Calculated properties

r2SCAN meta-GGA gives the orthorhombic Lu$_{6}$Fe$_{4}$Pd$_{5}$(110) surface (space group Cmmm, orthorhombic) a surface energy γ of 1.56 J/m2. r2SCAN meta-GGA gives the tetragonal Mn$_{9}$Ag$_{2}$Al$_{5}$(001) surface (space group P4/mmm, tetragonal) a surface energy γ of 1.20 J/m2. r2SCAN meta-GGA gives the monoclinic MgWN$_{2}$(111) surface (space group P2$_{1}$/m, monoclinic) a surface energy γ of 1.33 J/m2. r2SCAN meta-GGA predicts that the tetragonal V$_{5}$Mn$_{4}$Fe$_{2}$(114) surface (space group I4/mmm, tetragonal) has a surface energy γ of 2.55 J/m2. r²SCAN+rVV10 gives the cubic CdTe$_{2}$(210) surface (space group Pa$\bar{3}$, cubic) a surface energy γ of 0.43 J/m2. r2SCAN meta-GGA predicts that the trigonal ScZrHg$_{2}$B$_{3}$(0001) surface (space group P$\bar{3}$m1, trigonal) has a surface energy γ of 0.35 J/m2. r²SCAN+rVV10 gives the trigonal Mg$_{2}$Al$_{2}$Si$_{6}$C$_{7}$O$_{3}$(11$\bar{2}$0) surface (space group P$\bar{3}$m1, trigonal) a surface energy γ of 2.82 J/m2. r2SCAN meta-GGA gives the tetragonal BaTa$_{10}$C$_{9}$(001) surface (space group P4/mmm, tetragonal) a surface energy γ of 0.47 J/m2. r2SCAN meta-GGA gives the orthorhombic CsBiMo$_{2}$O$_{8}$(011) surface (space group Pccm, orthorhombic) a surface energy γ of 0.24 J/m2. r2SCAN meta-GGA predicts that the (101) surface of Ca3Ag8PdV16O48 (space group P4) (remark: may be polar) has a surface energy γ of 0.65 J/m2. r²SCAN+rVV10 gives the monoclinic Ba$_{5}$Ge$_{2}$N$_{6}$(11$\bar{2}$) surface (space group C2/c, monoclinic) a surface energy γ of 0.75 J/m2. r2SCAN meta-GGA gives the (131) surface of La5NSe4 (space group C2/m) a surface energy γ of 0.72 J/m2. r2SCAN meta-GGA predicts that the orthorhombic Ti$_{3}$Co$_{4}$Be$_{7}$Si(013) surface (space group Immm, orthorhombic) (spin-unpolarized) has a surface energy γ of 2.59 J/m2. r2SCAN meta-GGA gives the trigonal BeZrN$_{2}$(01$\bar{1}$2) surface (space group P3m1, trigonal) a surface energy γ of 1.30 J/m2. r2SCAN meta-GGA gives the (102) surface of Hf2GaAl (space group Amm2) a surface energy γ of 1.97 J/m2. r2SCAN meta-GGA gives the tetragonal LuB$_{2}$C$_{2}$(111) surface (space group P4/mbm, tetragonal) a surface energy γ of 1.77 J/m2.